According to r2SCAN on r2SCAN+rVV10 geometries, a surface Mo atom (bonded to 10 Mo, and to 3 C of the adsorbate; 0.1 Å above the adsorbate-free surface's top heavy atom) beside the adsorbed product of the step RuCp2 → Ru(C5H5)* + C5H5* on clean Mo(110) (coverage = 0.89/nm2) (remark: the product may have lower forms) has a ground-state partial charge on Mo from Bader analysis of 0.27 e and a Mo Bader charge (core-hole state, incl. hole charge) of -0.18 e.